At the r2SCAN (on a learned potential's structures, which DFT didn't relax again where its forces were small, with any size correction from that potential's own relaxations) level, wadsleyite (Mg<sub>2</sub>SiO<sub>4</sub>) (Imma) (ion: Na, by: interstitial, directions: 1) (remark: here with no correction for the supercell's size) shows a migration barrier for interstitial Na along the easiest path of 2.297 eV.